Calculated properties

formula & symmetry & method & remark & result \\
\hline
LaYScZn & P4mm & r²SCAN & - & log moment slope with log volume 0.68; hydrostatic bulk modulus 45.8 GPa \\
GaSn$_2$Bi & P4/mmm & r²SCAN+rVV10 & - & volume 26.3 Å³/atom \\
Sn$_4$BiSb$_2$ & R$\bar{3}$m & r²SCAN+rVV10 & - & states at Fermi level with spin-orbit coupling 0.36 per eV per atom \\
Rh$_2$GaAl$_8$ & C2/m & r²SCAN & - & interband ε2 (3 eV) 24; interband ε2 (5 eV) 8.6 \\
CoIr & P2/m & r²SCAN & - & sizes of spin moments (with spin-orbit coupling, Co) 1.96 μB \\
GdRu$_2$Si$_2$ & I4/mmm & r²SCAN & metallic, and in good metals electrons carry most of the heat & electronic thermal conductivity by Wiedemann Franz at 300 K (PBEsol) 46 W/(m K); bulk over shear modulus 1.79; longitudinal sound speed 5.73 km/s; transverse sound speed 3.24 km/s; mean sound speed 3.61 km/s; Debye temperature 420 K; minimum lattice thermal conductivity 1.0 W/(m K) \\
C$_{18}$H$_{32}$CuN$_2$O$_8$P$_2$ & P$\bar{1}$ & HSE & - & theoretical band gap 3.70 eV \\
Sc$_8$P$_3$Te$_4$Se & R$\bar{3}$m & r²SCAN & - & nearest neighbours (Sc–P) 2.61 Å; nearest neighbours (Sc–Se) 2.73 Å; nearest neighbours (Sc–Te) 2.92 Å \\
CsNa2LiH4 & Cmcm & r²SCAN & - & electrons per atom (filled shells, Cs 5p) 6.0; band centre from the valence band top (filled shells, Cs 5p) -8.02 eV; electrons per atom (filled shells, H 1s) 1.6; band centre from the valence band top (filled shells, H 1s) -0.98 eV \\
Ca$_2$InGa$_2$ & C2/m & r²SCAN & - & states at the Fermi level per eV per atom of its element (Ca 3d) 0.30; states at the Fermi level per eV per atom of its element (In 5s) 0.017; states at the Fermi level per eV per atom of its element (In 5p) 0.21; states at the Fermi level per eV per atom of its element (Ga 4s) 0.020; states at the Fermi level per eV per atom of its element (Ga 4p) 0.44 \\
Ba$_3$Bi$_2$O & Cmcm & r²SCAN+rVV10 & - & nearest neighbours (Ba–O) 2.45 Å; nearest neighbours (Ba–Bi) 3.67 Å \\
La$_4$CuAg$_3$ & P4/mmm & r²SCAN & - & elastic constant (C11) 74.1 GPa; elastic constant (C12) 43.2 GPa; elastic constant (C13) 45.3 GPa; elastic constant (C33) 74.0 GPa; elastic constant (C44) 22.1 GPa; elastic constant (C66) 21.4 GPa \\
Ba$_6$Ag$_3$N & P2$_1$/c & r²SCAN & - & magnetisation 0.012 T; spin polarisation at Fermi level -1 % \\
CaCr$_2$O$_6$ & C2/m & r²SCAN+U & - & nearest neighbours (Cr–O) 1.59 Å; nearest neighbours (Ca–O) 2.34 Å \\
V(C$_4$O$_4$)F·2H$_2$O & P2$_1$/c & r²SCAN+U+rVV10 & - & formation energy -1.17 eV/atom \\
Ra$_3$SeO$_6$ & R$\bar{3}$ & r²SCAN & - & nearest neighbours (Se–O) 1.82 Å; nearest neighbours (Ra–O) 2.58 Å \\